PBEsol on r²SCAN geometries gives Na in solid solution in Al₃Ni₂ in P3̄m1, no. 164 (rich limits from the elemental reference phases or the onset of spontaneous vacancy formation, neglecting secondary compound phases) (remark: the same calculation in r2SCAN missed its lab check; this route is in doubt) a Ni-rich equilibrium activation enthalpy of diffusion via V_Ni, with its most stable site as the zero of energy of 5.50 eV, a Q (V_Al mechanism, equilibrium, Ni-rich, from the most stable site) of 2.69 eV, a Q (V_Ni mechanism, equilibrium, Al-rich, from the most stable site) of 1.86 eV and an Al-rich equilibrium activation enthalpy of diffusion via V_Al, with its most stable site as the zero of energy of 4.23 eV.
r²SCAN gives Os in solid solution in AlNi in Pm3̄m, no. 221 (rich limits from the elemental reference phases or the onset of spontaneous vacancy formation, neglecting secondary compound phases) (remark: this method missed its lab check) a Ni-rich equilibrium activation enthalpy of diffusion via V_Ni, with its most stable site as the zero of energy of 4.98 eV and a Q (V_Ni mechanism, equilibrium, Al-rich, from the most stable site) of 3.92 eV.
optB86b-vdW on r²SCAN geometries gives dissolved V in Ni3Si in Pm-3m (rich limits set by the pure elements or spontaneous vacancies, ignoring other compounds) (remark: the same calculation in r2SCAN missed its lab check; this route is in doubt) a Ni-rich equilibrium activation enthalpy of diffusion via V_Ni, with its most stable site as the zero of energy of 3.95 eV and a Q (V_Ni mechanism, equilibrium, Si-rich, from the most stable site) of 1.81 eV.